r²SCAN predicts that C2TiZr (P4/mmm) (1/1 SL) has a density of states within about 0.4 eV of the Fermi level of 0.146 states/eV per atom, a Drude plasma energy (mean over directions) of 3.329 eV, a Drude plasma energy (in the basal plane) of 3.280 eV, a Drude plasma energy (along c) of 3.425 eV, a resistivity times mean free path, ρλ (mean over directions) of 28.36 10⁻¹⁶ Ω m² and a resistivity times mean free path, ρλ (in the basal plane) of 29.67 10⁻¹⁶ Ω m².

TPSS predicts that Ti2CN (P4/mmm) has a density of states within about 0.4 eV of the Fermi level of 0.305 states/eV per atom.

GGA-PBEsol predicts that rock-salt LaP (Fm-3m) has a density of states within about 0.4 eV of the Fermi level of 0.210 states/eV per atom, a shear modulus (Hill average) of 46.45 GPa, a Young's modulus (Hill average) of 116.3 GPa, an elastic constant C11 of 181.5 GPa, an elastic constant C12 of 26.50 GPa and an elastic constant C44 of 32.55 GPa.

r²SCAN gives AlB2-type B2Mg (P6/mmm) a density of states within about 0.4 eV of the Fermi level of 0.219 states/eV per atom.